compound	case	theory	remark	result
bare α-quartz SiO2(0001), closed by siloxane bridges	reaction HfCl4 → HfCl3* + Cl* (dissociative adsorption), 1.44 nm² slab cell	rev-vdW-DF2//r2SCAN+rVV10	not checked against measurements; may be largely strain	reaction energy (from the separated reactants to the product) 3.02 eV
the reaction CH2CNH* → CH2CN* + H* on Si-terminated CoSi2(111)	-	optB88-vdW//rev-vdW-DF2	not checked against measurements	reaction energy (each species adsorbed separately) 0.60 eV